Ti₆Ni₂N (110) surface (space group #12), 11.4 Å film by r2SCAN -> electron work function 3.4 eV
KBPO₄F (space group #9), Ga-for-B substitution (Ga_B), 1 in 6 by DD-r2SCANH -> calculated widest band gap in the vicinity of the Fermi level 10.42 eV, calculated electronic gap between occupied and empty levels 10.42 eV
TaWCr2 (space group P4/mmm), neutral N interstitial, 32-atom cell, from the pure elements by SevenNet-l3i5 (machine-learned potential) -> formation energy E_f -1.6 eV
Nb₂Pd₉Zn (space group #123), neutral missing Nb atom (v_Nb), 24-atom cell, from the pure elements by r2SCAN+D3(BJ) -> formation energy E_f 2.9 eV
Co₂FeSi (space group #225), In-for-Fe substitution (In_Fe), 1 in 8 by HSE06 (remark: doubtful: it includes the strain energy of another functional's geometry) -> substitutional energy 2.7 eV
Ti₃VRh₄ (space group #139) by r2SCAN -> ΔE_f -0.7 eV atom⁻¹
CaInClBr2 (space group Cmcm), (110) surface, 12.2 Å film by r2SCAN+SOC (remark: doubtful: it includes the strain energy of another functional's geometry) -> surface energy γ 0.3 J m⁻²
zinc-blende HgSe (space group F-43m), Be substituting for Hg, 1 in 16 by PBE0 -> calculated widest band gap in the vicinity of the Fermi level 0.620 eV, calculated electronic gap between occupied and empty levels 0.620 eV; vs experiment: undoped HgSe (F-43m): band gap 0.0 eV (zero-gap material)
TaNbVGe2 (space group Pmc21) by r2SCAN -> ΔE_f -0.4 eV atom⁻¹
TiTe₅ (space group #63), sheet, 1 layer by HSE06+D3(BJ) (remark: doubtful: it includes the strain energy of another functional's geometry) -> ΔE_f -0.2 eV atom⁻¹
Ge₂Si₃ (space group #74), neutral missing Ge atom (v_Ge) (next to 2 Ge and 2 Si), 50-atom cell by PBEsol -> calculated electronic gap between occupied and empty levels 0.000 eV
Rh2Zn4GeSi (space group P-6m2), (11-20) surface, 6.1 Å film by PBEsol (remark: doubtful: the cells may differ in a second way, such as a distortion that only some of them made, so their differences needn't come from the stated change) -> surface energy γ 1.5 J m⁻²
LaPTe, (010) film, about 8 Å thick (on the ordered crystal's own axes) by HSE06 -> calculated minimum direct band gap 0.405 eV
Nb₈Sn (space group #139) by PBEsol -> calculated energy band gap 0.0 eV
Co₄B₆O₁₃ (space group #217), S-for-O substitution (S_O) (4-fold site), 1 in 26 by r2SCAN (remark: not the ground state) -> calculated widest band gap in the vicinity of the Fermi level 1.715 eV, calculated electronic gap between occupied and empty levels 1.715 eV
In₃P₂O₈ (space group #220) by r2SCAN+D3(BJ)-ATM -> ΔE_f -2.1 eV atom⁻¹
Cd2Zn2S3Se (space group R3m) by LDA -> hole conductivity effective mass (directional harmonic mean) 0.278 m₀
Fe3Ga2Si4 (space group Cmcm) by optPBE-vdW -> electronic density of states near the Fermi level (within about 0.4 eV) 0.359 states/eV per atom
La₃W₂N₆ (101) surface (space group #139), 7.8 Å film by HSE06 -> electronic density of states near the Fermi level (within about 0.2 eV) 0.195 states/eV per atom
Sn₂ZnO₃ (space group #59), sheet, 1 layer by HSE06+D3 -> ⟨d_NN⟩ 2.046 Å, vertical height h between the lowest and highest atoms 2.816 Å, unit cell dimension a 3.709 Å, length of lattice vector b 11.42 Å
Pd3Sn (space group I4/mmm), (100) surface, 6.1 Å film by PBEsol -> surface energy γ 1.5 J m⁻²
SrAu₂ZnSn (100) surface (space group #119), 8.8 Å film by HSE06 -> calculated energy band gap 0.0 eV
TiWN (space group I41md), (110) surface, 8.9 Å film by PBEsol -> electron work function 3.6 eV
Sr₂Cu (101) surface (space group #139), 11.0 Å film by HISS -> electronic density of states near the Fermi level (within about 0.2 eV) 0.722 states/eV per atom